Calculated properties

At the r²SCAN+rVV10 level, SnVS₄ [R3m] (fixed SnMoS₄ cell) shows a N(E) within ~0.2 eV of EF of 0.156 states/eV per atom, a spin polarization P close to the Fermi level of 54.38 % and a largest local magnetic moment (spin contribution) of 1.118 μ_B.
According to PET-OMat-S (machine-learned potential), Cd₄HgTe₅ [I4̄m2] has a frequency of the lowest Γ-point optical mode (negative values denote imaginary frequencies) of 22.55 cm-1, an average κL at room temperature of 1.911 W/(m·K), a lattice thermal conductivity perpendicular to the c axis at room temperature of 2.168 W/(m·K) and a mean κ_lat of the monoisotopic crystal at room temperature of 1.923 W/(m·K).
At the r²SCAN level, SrZnGa₂O₅ [C2] shows a directional harmonic mean hole mass ⟨1/mh*⟩⁻¹ of 2.153 m_0.
According to PBEsol, Y₂ScPt₆Pd₃ [C2/m] has an incompressibility of 187 GPa.
At the PBEsol+DMFT level, TaVMn4Ga2 [I4/mmm] shows a highest long-lived on-site d-electron moment in the paramagnetic (PM) phase of 1.492 μ_B, a max. instantaneous d moment of 2.441 μ_B and a quasi-particle mass in units of the bare band mass of 3.133.
At the LDA level, HfTi₂ [P6̄2m] (fixed HfZr₂ cell) shows a N(E) within ~0.2 eV of EF of 1.351 states/eV per atom.
At the PBEsol level, In₂AlNAs₂ [I4̄m2] (biaxially strained by +0.5% in the (001) plane) shows a frequency of the lowest Γ-point optical mode (negative values denote imaginary frequencies) of 60.18 cm-1.
According to r²SCAN, SrPt₂ZnIn [I4̄m2] has a phonon-limited basal-plane resistivity at room temperature of 12.39 μΩ-cm, a ρc (phonon-limited, 300 K) of 11.01 μΩ-cm, an electron-phonon coupling strength λ of 0.343 and a 300 K electron mean free path of 11.59 nm.
At the r²SCAN+D3(BJ) level, Hf₂ZrSeTe₅ [P3m1] (under an applied pressure of 4 GPa) shows a lattice parameter a of 3.832 Å, a cell parameter along the c axis of 18.97 Å, a calculated density of 8.020 g/cc, a mean nearest-neighbor separation of 2.805 Å, a distance from selenium to the closest atom in its first coordination shell of 2.652 Å and a first-shell Se bond distance (max.) of 2.652 Å.
At the BEEF-vdW level, InB4PSb4 [I-4] shows a mean atomic volume of 19.6 Å³ per atom.
At the PBEsol level, BaMgPd2Zn2 [P-3m1] (+0.5% biaxial strain in the (11-20) plane) shows a mean atomic volume of 20.9 Å³ per atom.
According to WC, Nb2W [I4/mmm] has a N(E) within ~0.2 eV of EF of 0.994 states/eV per atom and a mean Fermi speed of 5.187 10⁵ m/s.
At the HSE06 level, Y4SeS3Te2 [C2] shows an E_f of -2.11 eV/atom.
At the r²SCAN level, Lu₃InO₄F₄ [P1] shows a static dielectric constant ε0 of 10.2.
According to LDA, HfW₂TiO₈ [Cmmm] has a mean atomic volume of 11.0 Å³ per atom.
At the PBEsol level, Sr₂EuCaMg₂ [I4/mmm] (remark: not the ground state) shows a N(E) within ~0.4 eV of EF of 1.800 states/eV per atom, a spin polarization P close to the Fermi level of 46.25 %, a G_Hill of 11.50 GPa, a Hill Young's modulus EH of 28.70 GPa, a stiffness matrix element C11 of 38.33 GPa and a stiffness matrix element C12 of 3.71 GPa.
According to LDA, HgPb3S2Se2 [Pmm2] has a mean atomic volume of 24.8 Å³ per atom.
According to PBEsol, CoNiCu [I4mm] has a longitudinal wave speed cL in a polycrystal of 5.977 km s⁻¹, a polycrystalline transverse sound velocity of 3.187 km s⁻¹ and a θD from the mean sound velocity of 481.0 K.
At the LDA level, ZnCd4SeTe4 [Imm2] shows a computed electronic band gap of 0.37 eV.
According to HSE06, NbVO5 [Ama2] has a computed electronic band gap of 3.49 eV.
According to r²SCAN, Sr₄AsSbBr₂ [P2/m] has a mean atomic volume of 35.2 Å³ per atom.
Experiment gives PtSe2 (1T, P-3m1) a band gap of 0.62 eV (film, bilayer, scanning tunneling spectroscopy). According to HSE06+D3(BJ), sudovikovite (PtSe₂) (under +2.25% shear between [112̄0] and [0001]) (remark: doubtful: it relaxed to a cell whose proportions differ from the given one's by over 8%) has a computed electronic band gap of 0.00 eV.
At the HSE06 level, InSbO₄ [F4̄3m] (remark: without LO-TO splitting) shows an ω_max(Γ) of 977 cm-1.
At the r²SCAN level, Pb3CdTe4 [Cmmm] (remark: without LO-TO splitting) shows an ω_max(Γ) of 117 cm-1.
According to rev-vdW-DF2, TaTi3C2N2 [I4/mmm] has a mean atomic volume of 10.1 Å³ per atom.
According to PET-OMat-S (machine-learned potential), SnGeN₂ [P6₃/mmc] has an incompressibility of 127 GPa.
At the PBEsol level, MgHg₂Zn₅S₈ [P3m1] shows an incompressibility of 69 GPa.
According to PET-MAD-S 1.6+D3(BJ) (machine-learned potential), Al₂SnO₅ [Cmcm] has an incompressibility of 185 GPa.
According to PET-MAD-S 1.6 (machine-learned potential), Ti₂V₂C₃N [Cmmm] has an incompressibility of 230 GPa.
At the rMS-RPBEl level, half-Heusler YbPtSb shows a mean atomic volume of 23.4 Å³ per atom.
At the LDA+U+SOC level, LiNiO2 [P21/c] shows a total magnetic moment per atom of 0.25 μB per atom.
At the PBEsol level, CsWBr₆ [R3̄m] (biaxially strained by +1.5% in the (0001) plane) shows a N(E) within ~0.2 eV of EF of 1.247 states/eV per atom, an E(ε) − E(0) of 1.078 meV per atom and an average in-plane normal stress (+ tensile, − compressive) of 0.273 GPa.